vdW-DF2 gives a neutral Ge-on-Sb antisite (site 2 of 2) in a sheet of GeSb2Se4 (28-atom cell) (remark: doubtful) a net spin moment of the cell of 0.027 μB and a largest spin moment on one atom of 0.004 μB.
GGA-PBEsol predicts that a neutral missing N atom (site 2 of 6) in ScAl5N6 (Cm) (supercell of 36 atoms) has a net spin moment of the cell of 0.998 μB and a largest spin moment on one atom of 0.179 μB.